Task: estimate the r²SCAN+rVV10 result for Ba substituting for K in KH3O2 (P21/c) (1 in 8) (remark: doubtful: it includes the strain energy of another functional's geometry).
Answer: ΔE_sub 0.90 eV

Task: estimate the r²SCAN result for LaYbSeS2 (Cmc21, no. 36).
Answer: Debye temperature from elastic constants 285.8 K

Q: What does r²SCAN give for Ca4Ag4BiSb3 (Pm, no. 6)?
A: The formation energy per atom is -0.76 eV/atom.

Q: What does HSE give for CsReF8 (P4/nmm, no. 129)?
A: The calculated widest band gap in the vicinity of the Fermi level is 3.794 eV and the calculated E_LUMO − E_HOMO is 3.794 eV.